First-principles data

1. Al0.5625Ga0.4375N/In0.1875Al0.8125N on GaN(0001): HSE06 with spin–orbit coupling (remark: the electron barrier from the first layer into the second missed its lab check) calculated band gap Eg of In0.1875Al0.8125N 3.908 eV
2. Au1 Ga3 La2 Pt4 (space group #115): DFT-r2SCAN size of the Au NMR quadrupolar coupling CQ 34.6 MHz, position of the highest-frequency peak in the gold NQR spectrum 17.3 MHz
3. half-Heusler YNiSb, hydrogen interstitial: DFT-HSE06 (+/−) thermodynamic transition level above the valence band edge 0.24 eV, (+/−) thermodynamic transition level below the conduction band edge 0.21 eV
4. Mn1 O1 Rb1 Se1 (space group #59): DFT-r2SCAN Mn 3d contribution to N(EF) in states per eV per Mn atom 0.16, O 2p contribution to N(EF) in states per eV per O atom 0.11, Se 4p contribution to N(EF) in states per eV per Se atom 0.16